Relaxed structures from a DFT study of these cases:
- an O vacancy with added H and F near the interface of amorphous SiO2 on amorphous InGaZnO4
- an O vacancy near the interface of amorphous SiO2 on amorphous InGaZnO4

They can include metastable forms and reference structures, such as a clean host or a free molecule. Learned potentials proposed many of the starting structures, and made any amorphous part.

A periodic cell (FGa20HIn20O149Si35Zn20, charge +2), relaxed in r2SCAN:
246
Lattice="11 0 0 0 11 0 0 0 26.3236" pbc="T T T"
Si 9.307 10.08 0.141
O 4.741 10.277 0.09
O 7.618 9.973 0.237
O 6.726 1.889 0.373
O 9.781 0.549 0.451
O 4.655 3.744 0.548
O 1.562 7.474 0.509
Zn 8.849 2.145 0.552
Zn 0.464 5.79 0.576
Ga 6.265 0.166 0.734
O 2.166 2.501 0.731
O 2.083 10.412 0.81
In 5.418 5.787 0.91
O 9.558 6.02 0.997
O 6.647 7.46 1.161
O 10.004 9.044 1.206
In 8.632 7.564 1.894
Ga 0.922 8.737 1.875
Zn 3.016 3.881 1.956
O 9.082 3.229 2.141
In 1.879 1.001 2.187
O 1.08 4.737 2.189
O 6.029 10.82 2.506
O 4.312 5.411 2.668
Zn 4.594 9.401 2.676
Ga 10.71 3.618 2.845
O 2.716 8.468 2.823
O 10.978 7.484 3.077
O 0.722 10.261 3.141
O 6.019 2.86 3.181
O 3.484 10.95 3.341
O 0.488 2.045 3.376
Zn 7.867 2.47 3.377
O 3.16 2.564 3.444
Zn 3.675 7.002 3.723
O 8.155 8.559 3.668
Ga 5.561 4.53 3.782
Zn 7.394 10.3 3.841
O 7.023 5.651 3.888
Zn 0.822 5.918 3.87
In 5.015 1.231 3.999
Ga 2.231 9.836 4.142
O 8.544 0.849 4.205
O 5.135 8.248 4.255
O 10.375 4.527 4.495
In 10.621 0.625 4.655
Zn 6.834 7.425 4.845
In 9.961 8.187 4.758
O 2.425 6.148 4.925
Ga 2.517 2.223 5.141
In 8.424 4.949 5.316
O 6.176 10.93 5.29
O 1.711 0.585 5.428
O 4.785 4.624 5.457
O 7.279 3.207 5.629
O 2.63 9.022 5.704
O 8.591 6.961 5.847
O 10.528 9.855 5.752
O 4.217 1.901 5.91
Zn 5.024 9.331 5.947
O 0.181 7.005 6.078
In 7.857 1.238 6.31
O 10.039 1.873 6.323
O 1.849 3.565 6.301
Zn 10.836 3.655 6.317
Ga 3.158 4.999 6.267
Ga 1.882 7.526 6.486
Ga 5.652 3.553 6.735
O 6.216 7.978 6.948
O 9.409 4.789 7.296
In 1.978 10.495 7.251
O 3.007 6.401 7.437
Ga 9.969 6.654 7.463
O 4.228 10.176 7.537
O 8.151 10.57 7.53
Ga 4.497 1 7.609
O 6.122 1.886 7.616
Zn 10.014 9.846 7.609
O 6.535 4.91 7.788
O 3.978 3.91 7.878
Ga 7.511 8.875 7.884
O 1.539 8.623 8.153
O 2.732 1.276 8.26
Zn 10.302 1.657 8.319
Zn 5.677 6.645 8.347
O 9.198 8.146 8.281
Ga 2.334 3.073 8.363
O 0.284 0.005 8.476
O 8.453 2.259 8.566
Ga 7.992 4.067 8.588
O 0.503 3.246 8.743
O 0.34 6.191 8.749
Ga 6.791 1.531 9.421
In 2.272 6.979 9.374
O 4.353 7.657 9.464
O 5.03 0.729 9.63
Ga 10.788 4.714 9.628
O 6.831 9.134 9.603
In 4.745 9.645 9.674
Zn 4.779 4.143 9.752
Zn 0.839 9.614 9.918
O 8.955 4.859 9.969
O 6.511 3.292 10.098
O 3.028 3.093 10.212
O 6.34 6.207 10.448
O 3.507 5.592 10.565
O 2.746 10.097 10.581
In 3.055 1.119 10.673
In 8.303 9.736 10.888
O 10.279 10.349 10.915
O 7.563 0.767 10.954
O 1.362 8.018 11.076
Ga 7.968 5.87 11.202
Ga 4.793 6.817 11.24
O 0.558 4.999 11.297
Zn 2.413 4.301 11.574
O 9.722 2.49 11.685
O 9.05 7.255 11.726
Ga 10.568 0.877 11.893
In 7.642 2.669 11.902
O 4.779 8.581 11.998
O 1.28 1.566 12.101
In 0.167 6.91 12.365
O 3.843 0.656 12.555
Zn 10.646 3.866 12.581
O 7.627 4.671 12.586
In 2.724 9.014 12.597
O 7.611 9.477 12.836
O 5.705 2.594 12.999
O 4.536 5.904 13.057
O 2.162 7.03 13.421
O 9.974 0.094 13.538
O 2.437 4.326 13.473
Zn 8.551 7.905 13.534
Ga 5.769 9.173 13.523
Si 4.939 1.266 13.608
O 10.318 5.421 13.693
O 6.014 0.078 13.85
Zn 7.955 0.171 13.802
In 5.917 4.505 13.768
O 10.465 8.419 13.757
Si 3.075 5.763 13.892
O 1.417 10.234 13.861
In 2.165 1.319 13.968
O 8.19 2.076 14.166
Si 10.858 9.897 14.243
F 10.789 2.66 14.353
O 6.647 7.697 14.357
O 4.076 9.224 14.499
O 3.996 1.667 14.847
Si 9.332 2.557 15.157
Si 9.807 5.475 15.224
O 8.679 6.652 15.38
O 6.41 5.252 15.535
O 3.468 5.775 15.471
Si 7.024 6.718 15.609
O 9.127 4.059 15.651
O 10.428 10.051 15.815
O 1.634 1.725 16.076
Si 4.066 9.594 16.088
O 0.072 5.728 16.162
O 9.795 1.56 16.343
H 0.703 1.896 16.299
O 5.409 10.427 16.384
O 2.758 10.447 16.541
O 7.915 10.803 16.487
O 4.38 3.715 16.847
Si 9.507 10.985 16.759
Si 3.625 5.139 16.958
O 6.66 7.395 17.017
O 4.163 8.32 17.058
Si 6.505 0.162 17.271
Si 2.406 0.83 17.291
O 6.224 1.761 17.259
O 2.135 4.939 17.587
Si 0.624 5.522 17.66
Si 4.917 2.561 17.832
Si 5.272 7.46 17.871
O 3.697 1.491 17.958
O 4.538 6.025 17.97
O 0.599 6.997 18.317
O 9.872 10.725 18.291
O 1.264 0.73 18.402
O 10.649 4.507 18.47
O 6.511 10.613 18.787
Si 10.86 0.645 19.204
O 10.095 2.06 19.293
O 5.325 3.163 19.276
O 5.758 8.111 19.275
O 2.627 8.103 19.622
Si 10.376 3.575 19.773
Si 1.187 7.373 19.764
Si 5.894 9.617 19.911
O 4.359 9.975 20.307
O 3.144 3.986 20.419
O 0.201 8.385 20.547
O 0.151 0.012 20.636
Si 4.734 3.861 20.608
O 1.372 6 20.577
O 0.696 3.48 20.677
O 9.155 4.136 20.69
O 5.272 5.376 20.827
Si 3.36 8.839 20.877
Si 1.808 4.545 21.104
O 6.742 9.735 21.264
Si 0.622 9.687 21.432
O 2.215 9.614 21.714
O 4.085 7.673 21.751
O 5.051 2.977 21.919
Si 5.031 6.395 22.065
Si 8.861 3.965 22.281
O 6.496 6.938 22.422
O 7.596 3.005 22.511
O 1.942 4.676 22.696
Si 6.803 10.351 22.785
O 6.121 0.816 22.857
O 8.911 8.011 22.859
O 10.904 9.705 22.852
Si 6.154 2.417 22.958
O 10.208 3.429 22.989
O 8.552 5.391 23.041
O 8.395 10.585 23.064
Si 7.859 6.862 23.24
O 4.387 5.532 23.304
Si 9.45 9.431 23.454
Si 2.944 5.035 23.897
O 6.147 9.366 23.861
O 5.788 2.895 24.47
Si 10.595 3.429 24.568
O 2.385 6.327 24.715
O 0.754 2.333 24.821
O 2.992 3.674 24.791
O 7.576 6.905 24.846
O 9.639 9.38 25.044
O 3.003 0.905 25.14
O 2.841 9.07 25.071
O 10.924 4.914 25.179
O 9.145 3.157 25.29
Si 2.26 2.353 25.433
In 8.723 5.252 25.632
Si 2.765 7.558 25.701
In 6.2 8.447 25.657
Si 3.147 10.453 25.902
Si 5.953 3.208 26.052
O 4.319 7.269 26.183
O 6.891 4.536 26.299

A periodic cell (FGa20HIn20O149Si35Zn20, charge +2), relaxed in r2SCAN:
246
Lattice="11 0 0 0 11 0 0 0 26.3236" pbc="T T T"
Si 9.321 10.082 0.14
O 4.747 10.27 0.102
O 7.63 9.973 0.223
O 6.738 1.89 0.388
O 9.788 0.547 0.479
O 1.566 7.468 0.507
Zn 8.853 2.144 0.579
O 4.665 3.743 0.567
Zn 0.471 5.782 0.582
Ga 6.278 0.164 0.73
O 2.175 2.502 0.737
O 2.082 10.41 0.808
In 5.424 5.788 0.912
O 9.565 6.01 1.001
O 6.656 7.46 1.163
O 10.013 9.034 1.198
In 8.643 7.559 1.897
Ga 0.923 8.73 1.872
Zn 3.021 3.881 1.964
In 1.875 1.001 2.182
O 9.08 3.225 2.167
O 1.086 4.737 2.201
O 6.038 10.825 2.5
Zn 4.596 9.406 2.646
O 4.313 5.416 2.67
O 2.709 8.467 2.814
Ga 10.713 3.618 2.856
O 10.979 7.48 3.079
O 0.719 10.258 3.143
O 6.024 2.865 3.179
O 3.487 10.953 3.323
O 0.497 2.046 3.383
Zn 7.87 2.475 3.417
O 3.167 2.566 3.452
Zn 3.675 7.007 3.715
O 8.169 8.562 3.669
Ga 5.565 4.534 3.777
Zn 7.398 10.302 3.831
O 7.025 5.656 3.894
Zn 0.82 5.917 3.884
In 5.011 1.24 3.99
Ga 2.24 9.839 4.13
O 8.554 0.84 4.218
O 5.135 8.258 4.219
O 10.376 4.529 4.501
In 10.632 0.614 4.654
Zn 6.841 7.438 4.823
In 9.978 8.19 4.766
O 2.432 6.149 4.939
Ga 2.513 2.219 5.145
In 8.421 4.949 5.323
O 6.175 10.94 5.271
O 1.722 0.574 5.427
O 4.788 4.616 5.453
O 7.291 3.192 5.622
O 2.642 9.027 5.688
O 8.616 6.96 5.848
O 10.516 9.858 5.775
O 4.215 1.905 5.919
Zn 5.029 9.366 5.905
O 0.219 7.006 6.082
In 7.879 1.216 6.322
O 10.065 1.85 6.328
O 1.841 3.568 6.294
Zn 10.83 3.643 6.314
Ga 3.156 4.971 6.258
Ga 1.932 7.523 6.478
Ga 5.643 3.52 6.722
O 6.199 7.977 6.872
O 9.411 4.777 7.293
In 1.973 10.482 7.251
O 3.193 6.447 7.399
Ga 9.989 6.636 7.447
O 4.225 10.148 7.53
Ga 4.492 0.97 7.616
O 6.12 1.856 7.589
Zn 9.969 9.845 7.625
O 8.087 10.522 7.559
O 6.474 4.908 7.78
O 3.964 3.932 7.888
Ga 7.49 8.786 7.91
Zn 5.28 6.614 7.974
O 1.58 8.59 8.14
O 2.731 1.268 8.268
Zn 10.329 1.649 8.331
O 9.208 8.113 8.283
Ga 2.362 3.07 8.412
O 8.463 2.242 8.508
O 0.281 10.969 8.479
Ga 7.936 4.048 8.592
O 0.403 6.14 8.702
O 0.526 3.225 8.778
Ga 6.82 1.456 9.354
In 2.269 6.995 9.39
O 4.389 7.601 9.476
O 5.045 0.684 9.605
Ga 10.772 4.706 9.61
O 6.847 9.014 9.642
In 4.772 9.599 9.685
Zn 4.846 4.203 9.798
O 8.935 4.891 9.919
O 6.56 3.225 10.043
Zn 0.859 9.637 9.954
O 3.094 3.096 10.236
O 3.379 5.616 10.614
O 2.783 10.08 10.587
In 3.087 1.105 10.682
O 6.21 5.896 10.707
O 7.558 0.665 10.871
In 8.343 9.665 10.903
O 10.304 10.351 10.947
O 1.35 8.026 11.092
Ga 7.95 5.838 11.204
O 0.431 4.971 11.333
Ga 4.73 6.775 11.278
Zn 2.266 4.27 11.531
O 9.692 2.428 11.642
O 9.004 7.251 11.712
In 7.62 2.533 11.846
Ga 10.622 0.872 11.951
O 4.753 8.539 12.017
O 1.315 1.607 12.077
In 0.17 6.912 12.387
Zn 10.182 4.003 12.53
O 3.833 0.77 12.587
O 7.859 4.547 12.584
In 2.708 9.016 12.642
O 5.768 2.595 12.948
O 7.607 9.471 12.854
O 4.522 5.778 13.087
O 2.162 6.88 13.39
O 2.454 4.153 13.481
Ga 5.774 9.156 13.519
O 9.977 0.082 13.56
Si 4.976 1.297 13.613
Zn 8.547 7.897 13.55
In 6.061 4.506 13.695
O 10.301 5.475 13.744
O 6.013 0.076 13.836
O 10.437 8.401 13.763
O 1.419 10.185 13.807
Zn 7.969 0.134 13.876
In 2.265 1.92 13.903
Si 3.074 5.637 13.907
O 8.192 2.052 14.191
Si 10.893 9.88 14.232
F 10.771 2.698 14.3
O 6.656 7.652 14.337
O 4.1 9.194 14.502
O 4.102 1.811 14.859
Si 9.35 2.547 15.155
Si 9.8 5.482 15.278
O 6.416 5.227 15.509
O 3.403 5.684 15.492
O 8.67 6.648 15.464
Si 7.012 6.698 15.619
O 9.134 4.047 15.665
O 10.458 10.026 15.814
O 1.691 1.834 16.032
Si 4.069 9.613 16.078
H 0.745 1.934 16.241
O 0.083 5.713 16.195
O 9.85 1.548 16.325
O 5.429 10.428 16.37
O 2.769 10.491 16.491
O 7.943 10.809 16.464
Si 9.544 10.974 16.741
O 4.405 3.718 16.91
Si 3.603 5.109 16.997
O 6.605 7.389 17.005
O 4.132 8.356 17.077
Si 2.426 0.876 17.229
Si 6.53 0.152 17.263
O 6.251 1.751 17.282
O 2.12 4.89 17.636
Si 0.623 5.51 17.696
Si 4.944 2.543 17.862
Si 5.231 7.474 17.875
O 3.714 1.482 17.954
O 4.49 6.046 17.982
O 1.246 0.785 18.305
O 0.625 6.993 18.334
O 9.881 10.726 18.284
O 10.624 4.521 18.505
O 6.535 10.585 18.774
Si 10.884 0.657 19.169
O 10.097 2.058 19.306
O 5.349 3.126 19.316
O 5.748 8.105 19.278
O 2.65 8.104 19.64
Si 10.368 3.571 19.795
Si 1.21 7.373 19.78
Si 5.906 9.61 19.909
O 4.377 9.98 20.322
O 3.151 3.969 20.419
O 0.237 0.017 20.584
Si 4.739 3.846 20.627
O 1.397 6 20.594
O 0.221 8.385 20.559
O 0.695 3.484 20.692
O 9.146 4.121 20.716
O 5.274 5.365 20.837
Si 3.383 8.84 20.895
Si 1.82 4.537 21.11
O 6.759 9.728 21.261
Si 0.651 9.699 21.421
O 2.236 9.605 21.738
O 4.113 7.674 21.765
O 5.041 2.978 21.951
Si 5.051 6.389 22.073
Si 8.862 3.956 22.306
O 6.524 6.923 22.419
O 7.589 3.009 22.546
O 1.965 4.662 22.701
O 10.9 9.752 22.823
Si 6.802 10.344 22.783
O 6.117 0.808 22.853
O 8.934 8.016 22.867
Si 6.148 2.407 22.977
O 10.209 3.412 23.007
O 8.575 5.389 23.066
O 8.389 10.587 23.074
Si 7.882 6.865 23.248
O 4.408 5.533 23.319
Si 9.463 9.447 23.448
Si 2.962 5.033 23.903
O 6.142 9.357 23.856
O 5.777 2.869 24.492
Si 10.606 3.419 24.584
O 2.395 6.326 24.712
O 0.769 2.326 24.828
O 3.006 3.676 24.804
O 7.594 6.915 24.852
O 9.674 9.406 25.037
O 3.019 0.904 25.148
O 2.848 9.069 25.073
O 10.938 4.907 25.186
O 9.16 3.15 25.314
Si 2.275 2.352 25.439
In 8.732 5.248 25.632
Si 2.771 7.555 25.701
In 6.208 8.444 25.655
Si 3.153 10.45 25.906
Si 5.959 3.204 26.066
O 4.325 7.269 26.187
O 6.894 4.538 26.289

A periodic cell (FGa20HIn20O149Si35Zn20, charge +2), relaxed in HSE06:
246
Lattice="11 0 0 0 11 0 0 0 26.3236" pbc="T T T"
O 4.749 10.3 0.042
Si 9.31 10.078 0.114
O 7.622 9.972 0.215
O 9.778 0.543 0.42
O 6.727 1.899 0.388
Zn 8.859 2.145 0.528
O 1.565 7.487 0.509
O 4.664 3.756 0.555
Zn 0.448 5.808 0.579
Ga 6.264 0.167 0.707
O 2.172 2.496 0.725
O 2.115 10.431 0.807
In 5.404 5.795 0.897
O 9.541 6.038 0.997
O 6.654 7.45 1.117
O 10.002 9.046 1.185
In 8.619 7.593 1.86
Ga 0.923 8.734 1.881
Zn 3.01 3.876 1.957
O 9.092 3.209 2.133
In 1.879 1.002 2.176
O 1.065 4.736 2.192
O 6.014 10.824 2.476
O 4.318 5.421 2.663
Zn 4.575 9.419 2.674
Ga 10.709 3.608 2.846
O 2.705 8.477 2.826
O 10.987 7.49 3.079
O 0.722 10.268 3.119
O 6.011 2.858 3.205
O 3.472 10.961 3.349
O 0.484 2.032 3.365
Zn 7.861 2.464 3.355
O 3.145 2.56 3.444
O 8.16 8.565 3.639
Zn 3.662 7.009 3.723
Ga 5.547 4.529 3.782
Zn 7.391 10.315 3.804
O 7.007 5.638 3.901
Zn 0.81 5.912 3.877
In 4.996 1.239 3.993
Ga 2.215 9.848 4.137
O 8.539 0.856 4.203
O 5.127 8.257 4.229
O 10.357 4.515 4.49
In 10.611 0.622 4.641
In 9.96 8.175 4.743
Zn 6.839 7.434 4.798
O 2.418 6.149 4.946
Ga 2.494 2.207 5.136
In 8.417 4.948 5.304
O 6.17 10.953 5.251
O 1.687 0.572 5.427
O 4.763 4.6 5.452
O 7.281 3.214 5.652
O 2.604 9.033 5.693
O 10.484 9.854 5.715
O 8.607 6.953 5.808
O 4.185 1.883 5.901
Zn 5.046 9.379 5.91
O 0.205 7.021 6.083
In 7.854 1.232 6.303
O 10.033 1.847 6.318
O 1.824 3.562 6.273
Zn 10.811 3.637 6.314
Ga 3.136 4.964 6.262
Ga 1.918 7.524 6.485
Ga 5.639 3.541 6.727
O 6.202 7.996 6.885
In 1.956 10.481 7.25
O 9.387 4.799 7.281
O 3.175 6.442 7.404
Ga 9.982 6.642 7.441
O 4.211 10.161 7.521
O 8.092 10.534 7.509
Ga 4.459 0.985 7.601
O 6.085 1.867 7.579
Zn 9.961 9.842 7.569
O 6.439 4.915 7.803
O 3.926 3.915 7.877
Ga 7.487 8.818 7.91
Zn 5.272 6.647 7.982
O 1.583 8.594 8.147
O 9.192 8.119 8.248
O 2.702 1.26 8.252
Zn 10.291 1.642 8.322
Ga 2.327 3.053 8.402
O 8.423 2.266 8.508
O 0.256 10.955 8.46
Ga 7.931 4.075 8.572
O 0.493 3.234 8.748
O 0.395 6.146 8.704
Ga 6.766 1.512 9.351
In 2.262 7.005 9.394
O 4.37 7.633 9.483
O 5.008 0.702 9.594
Ga 10.766 4.712 9.608
O 6.837 9.094 9.629
In 4.743 9.624 9.658
Zn 4.801 4.198 9.771
O 8.931 4.878 9.915
Zn 0.841 9.645 9.968
O 6.517 3.256 10.059
O 3.038 3.086 10.222
O 3.408 5.618 10.594
O 2.776 10.096 10.608
In 3.079 1.112 10.706
O 6.251 5.984 10.684
O 7.516 0.73 10.858
In 8.303 9.775 10.895
O 10.278 10.39 10.945
O 1.346 8.016 11.1
Ga 7.967 5.843 11.203
O 0.431 4.968 11.329
Ga 4.749 6.789 11.269
Zn 2.274 4.296 11.523
O 9.684 2.413 11.688
O 9.047 7.212 11.733
In 7.618 2.571 11.836
Ga 10.63 0.87 12.003
O 4.734 8.53 12.043
O 1.321 1.593 12.134
In 0.162 6.904 12.399
Zn 10.21 3.991 12.548
O 3.855 0.857 12.59
O 7.846 4.559 12.579
In 2.7 8.976 12.652
O 7.598 9.489 12.828
O 5.817 2.615 12.997
O 4.54 5.768 13.083
O 2.176 6.865 13.381
O 2.477 4.158 13.472
Zn 8.547 7.915 13.519
Ga 5.775 9.161 13.523
O 9.984 0.048 13.583
Si 5.003 1.323 13.63
In 6.083 4.525 13.719
O 6.014 0.081 13.831
O 10.316 5.456 13.765
O 10.432 8.376 13.786
O 1.419 10.12 13.813
Zn 7.971 0.137 13.91
In 2.309 1.971 13.919
Si 3.098 5.636 13.905
O 8.216 2.043 14.232
F 10.78 2.694 14.331
Si 10.899 9.848 14.255
O 6.7 7.687 14.361
O 4.121 9.202 14.518
O 4.129 1.828 14.875
Si 9.369 2.541 15.19
Si 9.817 5.473 15.297
O 6.428 5.262 15.515
O 3.42 5.676 15.488
O 8.695 6.638 15.489
Si 7.048 6.719 15.636
O 9.154 4.04 15.696
O 10.463 10.008 15.833
O 1.708 1.823 16.037
Si 4.098 9.626 16.088
H 0.762 1.906 16.238
O 0.102 5.711 16.205
O 9.883 1.536 16.348
O 5.451 10.45 16.377
O 2.797 10.493 16.504
O 7.96 10.823 16.495
Si 9.563 10.967 16.761
O 4.419 3.73 16.927
Si 3.624 5.124 17
O 6.64 7.405 17.021
O 4.17 8.373 17.086
Si 2.444 0.875 17.237
Si 6.545 0.166 17.283
O 6.263 1.763 17.31
O 2.144 4.923 17.643
Si 0.64 5.518 17.704
Si 4.952 2.553 17.877
Si 5.263 7.486 17.88
O 3.724 1.494 17.96
O 4.517 6.062 17.971
O 1.269 0.775 18.312
O 0.618 6.999 18.344
O 9.906 10.716 18.3
O 10.652 4.516 18.506
O 6.537 10.593 18.786
Si 10.909 0.652 19.176
O 10.128 2.053 19.302
O 5.343 3.13 19.332
O 5.767 8.113 19.286
O 2.641 8.116 19.642
Si 10.381 3.567 19.789
Si 1.208 7.379 19.786
Si 5.91 9.616 19.916
O 4.381 9.975 20.325
O 3.147 3.966 20.448
O 0.258 0.018 20.593
Si 4.734 3.843 20.643
O 1.404 6.005 20.59
O 0.224 8.387 20.571
O 0.693 3.495 20.704
O 9.141 4.104 20.689
O 5.269 5.359 20.848
Si 3.382 8.84 20.894
Si 1.816 4.547 21.12
O 6.762 9.746 21.262
Si 0.66 9.699 21.429
O 2.243 9.604 21.745
O 4.105 7.67 21.756
O 5.043 2.972 21.959
Si 5.041 6.391 22.073
Si 8.857 3.961 22.279
O 6.507 6.932 22.419
O 7.59 3.012 22.533
O 1.948 4.689 22.709
O 8.925 8.022 22.838
O 10.903 9.749 22.827
Si 6.814 10.354 22.782
O 6.131 0.815 22.87
Si 6.157 2.412 22.979
O 10.202 3.432 22.991
O 8.568 5.4 23.008
O 8.4 10.591 23.065
Si 7.881 6.866 23.217
O 4.391 5.545 23.318
Si 9.461 9.441 23.433
O 6.16 9.363 23.85
Si 2.949 5.048 23.906
O 5.793 2.882 24.491
Si 10.591 3.457 24.565
O 2.391 6.336 24.725
O 0.748 2.366 24.829
O 2.992 3.688 24.8
O 7.603 6.907 24.822
O 9.65 9.378 25.022
O 2.985 0.916 25.118
O 2.836 9.081 25.067
O 10.906 4.941 25.173
O 9.145 3.189 25.29
Si 2.256 2.364 25.428
In 8.716 5.267 25.637
In 6.211 8.44 25.629
Si 2.765 7.574 25.701
Si 3.152 10.471 25.882
Si 5.959 3.215 26.064
O 4.319 7.286 26.181
O 6.884 4.551 26.295

A periodic cell (FGa20HIn20O149Si35Zn20, charge +2), relaxed in HSE06:
246
Lattice="11 0 0 0 11 0 0 0 26.3236" pbc="T T T"
O 4.752 10.3 0.027
Si 9.301 10.066 0.111
O 7.615 9.965 0.23
O 9.779 0.535 0.379
O 6.723 1.89 0.38
Zn 8.865 2.135 0.49
O 4.662 3.747 0.541
O 1.567 7.487 0.511
Zn 0.447 5.81 0.568
Ga 6.256 0.16 0.714
O 2.171 2.487 0.72
O 2.125 10.425 0.809
In 5.405 5.784 0.9
O 9.541 6.041 0.988
O 6.651 7.442 1.114
O 10 9.05 1.191
In 8.615 7.593 1.851
Ga 0.929 8.734 1.883
Zn 3.011 3.868 1.951
O 9.101 3.207 2.093
In 1.891 0.995 2.182
O 1.067 4.731 2.173
O 6.008 10.812 2.485
O 4.322 5.406 2.665
Zn 4.579 9.406 2.71
Ga 10.712 3.602 2.826
O 2.719 8.471 2.837
O 10.991 7.489 3.075
O 0.731 10.264 3.115
O 6.012 2.842 3.22
O 0.475 2.024 3.348
Zn 7.862 2.451 3.29
O 3.141 2.551 3.439
O 3.474 10.951 3.371
O 8.15 8.559 3.629
Zn 3.666 6.995 3.734
Ga 5.545 4.516 3.794
Zn 7.394 10.309 3.815
O 7.009 5.622 3.882
Zn 0.819 5.907 3.854
In 5.005 1.219 4.01
O 8.53 0.868 4.184
Ga 2.21 9.838 4.15
O 5.132 8.24 4.272
O 10.363 4.509 4.473
In 10.602 0.632 4.639
In 9.943 8.167 4.731
Zn 6.838 7.412 4.805
O 2.413 6.138 4.929
Ga 2.504 2.201 5.136
In 8.428 4.945 5.283
O 6.183 10.932 5.275
O 1.675 0.577 5.43
O 4.766 4.606 5.467
O 7.276 3.238 5.68
O 2.589 9.022 5.71
O 10.476 9.853 5.686
O 8.577 6.948 5.798
O 4.188 1.864 5.896
Zn 5.052 9.331 5.963
O 0.163 7.021 6.076
In 7.835 1.255 6.287
O 10.013 1.872 6.309
O 1.839 3.55 6.285
Zn 10.828 3.646 6.304
Ga 3.139 4.988 6.273
Ga 1.863 7.524 6.494
Ga 5.657 3.584 6.761
O 6.23 7.998 6.982
O 9.402 4.81 7.272
In 1.972 10.493 7.253
O 2.955 6.382 7.446
Ga 9.971 6.662 7.462
Zn 10.009 9.852 7.55
O 4.216 10.184 7.529
O 8.156 10.597 7.497
Ga 4.473 1.009 7.602
O 6.093 1.898 7.612
O 6.518 4.913 7.837
O 3.95 3.894 7.873
Ga 7.517 8.918 7.89
O 9.191 8.158 8.239
O 1.541 8.628 8.163
O 2.712 1.268 8.252
Zn 10.274 1.652 8.307
Ga 2.309 3.058 8.361
Zn 5.734 6.683 8.402
Ga 8.024 4.09 8.541
O 0.265 10.995 8.452
O 8.424 2.281 8.568
O 0.48 3.258 8.722
O 0.328 6.203 8.76
Ga 6.747 1.583 9.419
In 2.27 6.991 9.378
O 4.343 7.675 9.48
O 5.002 0.733 9.618
Ga 10.787 4.721 9.633
O 6.829 9.195 9.599
Zn 4.741 4.129 9.747
In 4.726 9.658 9.652
Zn 0.821 9.62 9.928
O 8.951 4.856 9.953
O 6.456 3.298 10.145
O 2.984 3.082 10.208
O 6.366 6.278 10.457
O 3.518 5.6 10.561
O 2.741 10.108 10.601
In 3.061 1.122 10.693
O 7.522 0.815 10.941
In 8.262 9.838 10.894
O 10.249 10.386 10.907
O 1.359 8.012 11.088
Ga 7.979 5.862 11.199
Ga 4.797 6.825 11.245
O 0.547 4.987 11.305
Zn 2.411 4.317 11.572
O 9.706 2.476 11.726
O 9.084 7.199 11.757
Ga 10.57 0.876 11.932
In 7.628 2.677 11.912
O 4.766 8.575 12.022
O 1.284 1.541 12.14
In 0.171 6.895 12.381
O 3.865 0.697 12.558
Zn 10.639 3.86 12.601
O 7.616 4.667 12.575
In 2.72 8.99 12.598
O 7.613 9.489 12.829
O 5.731 2.605 13.062
O 4.552 5.908 13.059
O 2.177 7.027 13.423
O 2.462 4.338 13.466
Zn 8.56 7.913 13.516
Ga 5.772 9.174 13.53
O 9.983 0.069 13.558
Si 4.952 1.274 13.63
O 10.337 5.407 13.72
In 5.932 4.524 13.777
O 10.477 8.408 13.77
O 6.017 0.076 13.852
Zn 7.959 0.161 13.866
Si 3.093 5.765 13.893
O 1.427 10.208 13.873
In 2.184 1.271 13.985
O 8.209 2.064 14.204
Si 10.869 9.878 14.262
F 10.793 2.655 14.381
O 6.683 7.722 14.379
O 4.092 9.23 14.514
O 3.995 1.644 14.863
Si 9.347 2.551 15.189
Si 9.822 5.467 15.246
O 8.7 6.644 15.396
O 6.426 5.273 15.531
O 3.485 5.768 15.471
Si 7.054 6.728 15.62
O 9.144 4.053 15.68
O 10.433 10.039 15.831
O 1.637 1.685 16.09
Si 4.093 9.594 16.099
O 0.085 5.728 16.18
H 0.707 1.849 16.309
O 9.82 1.549 16.366
O 5.43 10.432 16.395
O 7.93 10.815 16.506
O 2.784 10.432 16.566
Si 9.523 10.979 16.777
O 4.391 3.717 16.862
Si 3.643 5.144 16.96
O 6.694 7.392 17.034
O 4.201 8.318 17.06
Si 6.518 0.167 17.288
Si 2.42 0.813 17.306
O 6.229 1.762 17.284
O 2.155 4.958 17.592
Si 0.64 5.523 17.672
Si 4.919 2.561 17.846
Si 5.302 7.457 17.875
O 3.7 1.495 17.966
O 4.562 6.028 17.965
O 0.598 6.994 18.333
O 9.89 10.711 18.305
O 1.288 0.698 18.423
O 10.675 4.497 18.474
O 6.521 10.61 18.797
Si 10.882 0.627 19.216
O 10.129 2.047 19.291
O 5.32 3.157 19.29
O 5.778 8.11 19.279
O 2.624 8.112 19.624
Si 10.389 3.564 19.768
Si 1.194 7.37 19.774
Si 5.904 9.613 19.915
O 4.37 9.965 20.311
O 3.143 3.96 20.456
Si 4.733 3.846 20.625
O 1.399 5.996 20.574
O 0.211 8.372 20.568
O 0.694 3.486 20.69
O 9.149 4.108 20.664
O 0.159 10.998 20.65
O 5.26 5.364 20.834
Si 3.364 8.837 20.877
Si 1.809 4.542 21.117
O 6.753 9.742 21.262
Si 0.634 9.675 21.445
O 4.081 7.666 21.744
O 2.225 9.613 21.72
O 5.067 2.964 21.928
Si 5.022 6.39 22.062
Si 8.861 3.959 22.255
O 6.484 6.934 22.415
O 7.608 2.992 22.506
O 1.927 4.692 22.707
O 8.906 8.004 22.826
Si 6.821 10.349 22.781
O 6.14 0.81 22.872
O 10.914 9.686 22.863
Si 6.171 2.409 22.963
O 10.21 3.444 22.969
O 8.546 5.391 22.982
O 8.412 10.576 23.053
Si 7.86 6.852 23.207
O 4.373 5.537 23.302
Si 9.451 9.41 23.439
Si 2.936 5.043 23.901
O 6.172 9.358 23.851
O 5.808 2.892 24.472
Si 10.588 3.462 24.546
O 2.386 6.33 24.728
O 0.741 2.368 24.822
O 2.986 3.68 24.789
O 7.586 6.888 24.813
O 9.613 9.334 25.029
O 2.976 0.909 25.109
O 2.837 9.075 25.064
O 10.9 4.944 25.163
O 9.138 3.191 25.26
Si 2.249 2.358 25.422
In 8.712 5.263 25.635
In 6.206 8.435 25.63
Si 2.766 7.57 25.701
Si 3.153 10.466 25.878
Si 5.96 3.21 26.052
O 4.319 7.276 26.178
O 6.887 4.54 26.302
